Task: estimate the hybrid DFT (HSE06) result for a zirconium dopant on a titanium site (Zr_Ti) in tetragonal Ti2In [I4/mmm] (site fraction 1/18) (remark: doubtful: it relaxed to a cell whose proportions differ from the given one's by over 8%).
Answer: near-Fermi-level density of states (DOS, window half-width ≈ 0.4 eV) 0.543 states/eV per atom

Q: What does OFR2 give for Y substituting for Nb in Nb3Te [Pm-3n] (1 in 24)?
A: The near-Fermi-level density of states (DOS, window half-width ≈ 0.4 eV) is 0.534 states/eV per atom.